First-principles data

Formula; Case; Method; Remark; Result
Sn dopant on the Zn sublattice at the (21-30)-plane 180° domain wall in wurtzite ZnO; an IDB* with a kink every 2½ cells, whose step moves those kinks, charge +2, one defect per 89 Å² of wall; HSE06 on r²SCAN+rVV10 geometries; "not checked against measurements; uncorrected for its images' field, which can attract the wall"; "energy barrier for the DW to step through the point defect, easy direction of motion 0.156 eV; migration barrier for the domain-wall step through the defect, harder direction 0.160 eV; maximum cumulative energy rise as the domain wall passes the defect, easier direction 0.765 eV; largest overall uphill energy for the domain wall to get past the defect, harder of the two directions 0.784 eV"
Ti dopant on the Ga sublattice at the (21-30)-plane 180° domain wall in wurtzite GaN; an IDB* with a kink every 2½ cells, whose step moves those kinks, charge +1, one defect per 87 Å² of wall; LDA on r²SCAN+rVV10 geometries; "not checked against measurements; uncorrected for its images' field, which can attract the wall"; "energy barrier for the DW to step through the point defect, easy direction of motion 0.875 eV; migration barrier for the domain-wall step through the defect, harder direction 0.878 eV; maximum cumulative energy rise as the domain wall passes the defect, easier direction 1.355 eV; largest overall uphill energy for the domain wall to get past the defect, harder of the two directions 1.355 eV"
Fe-doped 180° (010) domain wall (Fe on the Hf site) in the polar orthorhombic Pca2_1 phase of Hf0.5Zr0.5O2; with the tetragonal pattern reversed and the polar layers in register, which is locally Pbca, cations ordered in planes that alternate along c, charge -1, defect at (0, 0, 0) of the non-polar parent's cell, one defect per 53 Å² of wall, wall moving with oxygen crossing the cation plane; PBEsol on r²SCAN+rVV10 geometries; "not checked against measurements; uncorrected for its images' field, which can attract the wall"; "energy barrier for the DW to step through the point defect, easy direction of motion 0.749 eV; migration barrier for the domain-wall step through the defect, harder direction 0.775 eV; maximum cumulative energy rise as the domain wall passes the defect, easier direction 0.788 eV; largest overall uphill energy for the domain wall to get past the defect, harder of the two directions 0.790 eV"
Zr-doped 180° (110) domain wall (Zr on the Hf site) in the polar orthorhombic Pca2_1 phase of HfO2; with the tetragonal pattern reversed and the polar layers in register, charge 0, defect at (0, 0, 0) of the non-polar parent's cell, one defect per 73 Å² of wall, wall moving with oxygen crossing the cation plane; r²SCAN on r²SCAN+rVV10 geometries; "not checked against measurements; depends on the cell's width"; "energy barrier for the DW to step through the point defect, easy direction of motion 0.262 eV; migration barrier for the domain-wall step through the defect, harder direction 0.265 eV; maximum cumulative energy rise as the domain wall passes the defect, easier direction 0.287 eV; largest overall uphill energy for the domain wall to get past the defect, harder of the two directions 0.287 eV; domain-wall propagation barrier in the absence of the defect, at equal wall area 0.283 eV"